Computed values

[PET-OMAD-S (machine-learned potential)] Cu4 Ge2 S3 Se3 (space group Pm): relative energy taking the Pmm2 atomic ordering with 56% unlike-species pairs as zero = 117.4 meV/atom